Computed values

We ran DFT (r2SCAN) on the (010) surface of Mg3Nb2O8 in C2/m and found that its specific surface energy is 0.88 J/m².

We ran DFT (r2SCAN) on Sr3Nb2O7 in P42/mnm, no. 136 and found that its bulk modulus B is 156 GPa.

We ran r2SCAN+rVV10 on Li2TiTeO6 in Pnn2 and found that its net spin moment is 0.00 μB per atom.

We ran DFT (r2SCAN) on the (111) Sr2La2Cr3MoO12 surface in C2/m, no. 12 and found that its specific surface energy is 1.43 J/m².

We ran r2SCAN+rVV10 on MgHgZn2S4 in I-42m, no. 121 and found that its maximum acousto-optic figure of merit M_2 for longitudinal waves is 4.28 10⁻¹⁵ s³/kg, its maximum Brillouin figure of merit n⁷p²/(ρv) is 81.5 10⁻⁹ m² s/kg, its orientation-averaged dn/dp is -0.71 10⁻³ per GPa and its highest photoelastic stress coefficient is 24.7 per TPa.

When SrPd2Bi2 in P21/m, no. 11 is calculated with DFT (r2SCAN), the bulk modulus B is 70 GPa.

When C14 HfAl2 in P63/mmc, no. 194 is calculated with r2SCAN+rVV10, the G is 103 GPa and the Young's modulus E is 244 GPa.

We ran r2SCAN+rVV10 on the (103) Pr3GaTe2 surface in Fddd, no. 70 and found that its specific surface energy is 0.72 J/m².

We ran Boltzmann equation in r2SCAN on double perovskite LiLa2SbO6 and found that its off-diagonal share of the lattice thermal conductivity at room temperature from r2SCAN Boltzmann transport is 13.79 %, its κ_ph anisotropy ratio (max/min, 300 K, r2SCAN-BTE) is 1.50, its lowest directional κ_L at room temperature (r2SCAN, phonon BTE) is 2.05 W/(m·K), its ⟨Γ/ω⟩ (phonon BTE, r2SCAN, 300 K) is 3.74 % and its lattice thermal conductivity (κ_xx + κ_yy + κ_zz)/3 at room temperature in r2SCAN is 2.6 W/(m·K).

When Ni18MnO20 in I4/mmm is calculated with r2SCAN+U, the net spin moment is 0.08 μB per atom.

We ran PET-MAD scaled to rev-vdW-DF2, in a cluster expansion on structures that the potential relaxed and DFT didn't on Pd2PtAg in Cmmm, no. 65 (pair: Ag Pt) and found that its critical temperature for disordering from a machine-learned interatomic potential's cluster expansion, scaled to density functional theory is 1130 K, its temperature of complete disorder from a cluster expansion fitted to a machine-learned potential and scaled to DFT is 1200 K, its degree of antisite disorder at T = 1000 K from an ML-potential cluster expansion rescaled to DFT is 8.5 % and its chemical ordering energy from a cluster expansion fitted to a machine-learning potential and rescaled to DFT is 34 meV/atom.

When SnSi3 in P-4m2, no. 115 is calculated with Meep, on r2SCAN with the gap of HSE06, the image contrast of the mask's dense lines is 91.1 % and the two-pitch best-focus delta of the mask is 13.8 nm.